| Formula | Symmetry | Case | Functional | Volume [Å³ per atom] |
|---|---|---|---|---|
| ScKTe2 | R3m | - | PBEsol | 34.6 |
| orthorhombic HfNi$_{5}$ | Cmmm, no. 65 | (100) plane strained biaxially by -1.5% | r2SCAN | 11.7 |